At the DFT-r2SCAN level, niobium-site nickel (Ni_Nb) in B-niobium(V) oxide (remark: this charge state isn't settled) shows a d_min(Ni–O), q = +2 of 1.81 Å, an off-center displacement of Ni (charge state +2) of 0.53 Å, a d_min(Ni–O), q = +1 of 1.82 Å, an off-center displacement of Ni (charge state +1) of 0.40 Å, a d_min(Ni–O), q = 0 of 1.81 Å and an off-center displacement of Ni (charge state 0) of 0.28 Å.